r2SCAN predicts that monoclinic Pd16B3 (C2/c) has a shear modulus of elasticity of 44 GPa and a tensile modulus of 122 GPa.

r2SCAN predicts that cubic CaScO2 (Fd-3m) has a shear modulus of elasticity of 104 GPa and a tensile modulus of 255 GPa.

r2SCAN predicts that Hf2Ta2C2AsP (P63mc) has a shear modulus of elasticity of 152 GPa and a tensile modulus of 369 GPa.

r2SCAN gives hexagonal trimagnesium dinitride (P6_3/mmc) a shear modulus of elasticity of 80 GPa and a tensile modulus of 195 GPa.

r2SCAN predicts that monoclinic Be2Mn2Al3Rh5Se16 (P2/m) has a shear modulus of elasticity of 39 GPa and a tensile modulus of 103 GPa.

r2SCAN gives orthorhombic GdFeNi2Cu2 (Cmmm) a shear modulus of elasticity of 59 GPa and a tensile modulus of 154 GPa.

r²SCAN+rVV10 predicts that InAl4As5 (I-4) has a shear modulus of elasticity of 41 GPa and a tensile modulus of 104 GPa.

r2SCAN predicts that monoclinic BiSc6Se5 (C2/m) has a shear modulus of elasticity of 44 GPa and a tensile modulus of 112 GPa.